Calculated properties

According to hybrid DFT (HSE06), ZnN6 in C2 (-2% biaxial strain in the (001) plane) has a theoretical lowest direct bandgap of 5.061 eV, a m$_{h}$* (harmonic average over directions) of 1.688 m₀, a strain energy of 2.378 meV/atom and an average in-plane normal stress (+ tensile, − compressive) of -0.912 GPa. At the PET-OMat-S (machine-learned potential) level, Cr$_{3}$Ni in Pm$\bar{3}$n, #223 (+0.5% biaxial strain in the (001) plane) shows a strain energy of 0.684 meV/atom and an average in-plane normal stress (+ tensile, − compressive) of 1.984 GPa.